Simulation summary

Formula; Space group; Case; Method; Remark; Result
hydroxylated (001) surface of monoclinic HfO₂ with 7.6 bridging OH groups per nm²; -; "surface Hf atom (bonded to 6 O, and to O of the adsorbate; 1.1 Å below the adsorbate-free surface's top heavy atom) beside intact adsorbed EtOH, coverage 0.95 per nm²"; PBEsol ΔSCF on r²SCAN+rVV10 geometries; "its lab check passed, but had no case like this; its calibration, in a metal, may not carry over; less sure for a transition metal in a compound"; core-level Hf 4f7/2 binding energy (from the vacuum level of the adsorbate-free surface, calibrated to one measured line) 21.06 eV
gaseous InS; -; name: indium monosulfide; binary-encounter-Bethe (BEB) theory on G0W0 levels//ωB97X-D3(BJ); not checked against measurements; "electron-impact ionization rate coefficient (Maxwellian electrons, kT = 2 eV) 7.9e-16 m³/s; electron-impact ionization rate coefficient (Maxwellian electrons, kT = 3 eV) 4.7e-15 m³/s; electron-impact ionization rate coefficient (Maxwellian electrons, kT = 5 eV) 2.3e-14 m³/s; electron-impact ionization rate coefficient (Maxwellian electrons, kT = 10 eV) 8.8e-14 m³/s"
otherwise H-covered Si(001)-2×1 with rebonded SB steps; -; reaction SiH3Cl(g) → SiH2Cl* + H* (dissociative adsorption) at the two atoms of the upper terrace's last dimer (bare Si and bare Si), 4.73 nm² cell; transition-state theory on rev-vdW-DF2//r²SCAN+rVV10; r2SCAN+rVV10 missed its lab check on barriers; log10 of the rate constant of crossing the barrier in s⁻¹ (from the adsorbed state, 800 °C) 9.6
clean Ge(100)-p(2×2) with buckled dimers; -; "band of the Hf-N stretch of N bonded to two C and Hf (mixed with the rock of CH3 bonded to N; symmetric N-C stretch of CH3 bonded to N; one mode per cell) at the reacting site after the step Hf(NMe2)4 → Hf(NMe2)3* + NMe2*, 1.3 nm² cell"; rev-vdW-DF2; "not checked against measurements; the product may have lower forms"; infrared intensity (per cell, field normal to the surface) 2.6 km/mol
a-SiO₂ surface, OH coverage 4.1 nm⁻²; -; "reaction O-Si(OMe)3* + H2O → O-Si(OH)(OMe)2* + MeOH (co-reactant's ligand exchange; following O-H* + Si(OMe)4 → O-Si(OMe)3* + MeOH; the grafted Si is bonded to one O of the surface), 1.45 nm² cell"; transition-state theory on ωB97M-V//r²SCAN+rVV10; "r2SCAN+rVV10 missed its lab check on barriers; a higher saddle may lie on the way; one patch of a glass that a learned potential made"; "log10 of the rate constant of crossing the barrier in s⁻¹ (from the adsorbed state, 300 °C) 1.6; log10 of the rate constant of crossing the barrier in s⁻¹ (from the adsorbed state, 400 °C) 3.0"
V_O near the interfaces of SiO₂ on polar-terminated Al₀.₂₅Ga₀.₇₅N; -; 5.9 Å into the amorphous SiO2 from interface 1, the metal face, (0001), of Al0.25Ga0.75N against SiO2, total charge 0, reaction: among the atoms of Si-Si + H2, a step that breaks H-H and forms Si-H and Si-H; HISS; "one path at one site in one model; may include a change elsewhere in the stack; not checked against measurements"; energy of the final state relative to the neutral site alone and H2 in the gas -3.08 eV
gaseous Y(OH)(OEt)2; -; name: diethoxo(hydroxo)yttrium; binary-encounter-Bethe (BEB) theory on Hartree-Fock orbitals with an ωB97M-V threshold; not checked against measurements; "peak total electron-impact ionization cross section 20.1 Å²; electron energy at the peak of the ionization cross section 82 eV"
the reaction Zr(N(CH3)2)* → Zr(CH3NCH2)* + H* on Al-terminated D023-ZrAl3(110); -; -; r²SCAN+rVV10//rev-vdW-DF2; "the same calculation in rev-vdW-DF2 missed its lab check; the barrier may be too low, as DFT didn't follow the whole path"; activation barrier from the adsorbed reactant 0.76 eV
4H-carborundum; -; P-on-Si substitution neighboring a Cl-on-C substitution (PSi–ClC), 4H polytype, charge -1, spin 1/2, on the hexagonal site of C and the quasi-cubic site of Si, about C1 symmetry, nucleus: P with 3 C at 1.80 to 1.81 Å and 3 Si at 2.47 to 2.48 Å, part of the defect, 4.19 Å from the atom with the most spin; HSE; "rough, as it's sensitive to the k-mesh; the isotropic part lacks core polarization"; "isotropic ³¹P hyperfine coupling a 1.45 MHz; axial ³¹P hyperfine coupling b (A∥ = a + 2b) 1.63 MHz"
ordered Mg₀.₂₅Zn₀.₇₅Se; #215; Ta-on-Zn substitution (TaZn), an ordered alloy; HSE; -; "distance from the Ta atom to its nearest neighbour, Se (charge +3) 2.42 Å; displacement of the Ta atom from the lattice site (charge +3) 0.02 Å; distance from the Ta atom to its nearest neighbour, Se (charge +2) 2.47 Å; displacement of the Ta atom from the lattice site (charge +2) 0.01 Å; distance from the Ta atom to its nearest neighbour, Se (charge +1) 2.53 Å; displacement of the Ta atom from the lattice site (charge +1) 0.01 Å"
a-In-Ga-O (cation ratio In:Ga = 1:2); -; "O atom (bonded to 3 Ga; 2.79 Å from the defect) at an O vacancy (charge 0; the missing O was bonded to 3 Ga; nearest metals Ga at 1.5 Å, Ga at 1.6 Å, Ga at 2.6 Å, In at 3.1 Å and Ga at 3.4 Å)"; LAK on r²SCAN geometries; "such values missed their lab check; a learned potential made the glass"; quadrupole coupling C_Q of ¹⁷O 5.70 MHz
bixbyite diindium trioxide; -; Ru-on-In substitution (RuIn), S6-symmetric In site, charge +2, 3 unpaired electrons, no free-carrier scattering, 1e20 defects/cm³; HSE06 (partly with r²SCAN force constants) + T-matrix and Boltzmann transport; "the same calculation in r2SCAN missed its lab check on dopants that give free carriers; the defect's scattering is probably a little low; leaves out scattering by the defect's spin or reorientation; the change in the bonds probably reaches beyond the atoms calculated"; "mean phonon-defect scattering rate from the force-constant change alone (0.5 THz) 0.017 ns⁻¹; mean phonon-defect scattering rate from the force-constant change alone (1 THz) 0.25 ns⁻¹; mean phonon-defect scattering rate from the force-constant change alone (1.5 THz) 1.4 ns⁻¹; mean phonon-defect scattering rate from the force-constant change alone (2 THz) 5.4 ns⁻¹; mean phonon-defect scattering rate from the force-constant change alone (3 THz) 48 ns⁻¹; mean phonon-defect scattering rate from the force-constant change alone (4 THz) 78 ns⁻¹"